Calculated properties

crystal; case; method; remark; log₁₀ of the forward rate constant k_f (s⁻¹) at 200 °C; log₁₀ of the forward rate constant k_f (s⁻¹) at 300 °C; log₁₀ of the forward rate constant k_f (s⁻¹) at 400 °C; log10 of the backward rate constant in site⁻¹ s⁻¹ at 300 °C and unit coverages
surface reaction cyclo[CH(O)CHCHCHCH](ads) → Cp(ads) + O(ads) on Mo(321); -; harmonic transition-state theory on rev-vdW-DF2; this method missed its lab check on barriers; 10.8; 11.3; 11.6; -6.1
the reaction CH3NHCH2* → CH3NHCH* + H* on Si-terminated MnP-type RhSi(011) (axes b < a < c); -; harmonic transition-state theory on r2SCAN+rVV10//rev-vdW-DF2; the same calculation in rev-vdW-DF2 missed its lab check on barriers; 6.7; 8.0; 8.9; 9.3
the reaction O2* → 2 O* on Ir(111) precovered with 1.9 (MeCp) per nm²; 1.61 nm² cell; harmonic transition-state theory on rev-vdW-DF2; this method missed its lab check on clean surfaces' barriers; 12.3; 12.4; 12.5; -7.4
the reaction CCHC(C)CHC* → CCHCCHC* + C* on Ru(10-11); -; harmonic transition-state theory on RPBE//rev-vdW-DF2; -; -3.3; -0.3; 1.8; -2.2